According to one-shot HSE06 on r2SCAN+rVV10 orbitals and geometries, a free-standing (001) slab of monoclinic (P21/c) Hf0.5Zr0.5O2 with 6 cation layers (alternating Hf and Zr planes, 1 O adsorbed as peroxide on each surface per 27 Å² cell) (remark: not checked against measurements) has a specific surface energy (mean of both faces, relative to the crystal and free O2 at 0 K) of 1.7 J/m^2, an energy above the monoclinic bulk (space group P21/c), with O2 referenced to the free molecule at 0 K of 469.4 meV per cation, a bulk energy difference ΔE, parent phase minus monoclinic (P21/c) phase of 0.1 meV per cation, a surface peroxide formation energy E_f per extra O atom (bare slab reference, O2 reservoir, negative if favorable) of 0.253 eV and an ionisation energy change ΔIE from the bare film (bulk band-edge reference, two-face average) of 0.03 eV. According to one-shot HSE06 on r2SCAN+rVV10 orbitals and geometries, a free-standing (111) slab of monoclinic (P21/c) HfO2 with 2 cation layers (uncovered surfaces) (remark: not checked against measurements) has a specific surface energy (mean of both faces) of 1.3 J/m^2 and an excess energy over the monoclinic bulk crystal (space group P21/c) of 1004.1 meV per cation.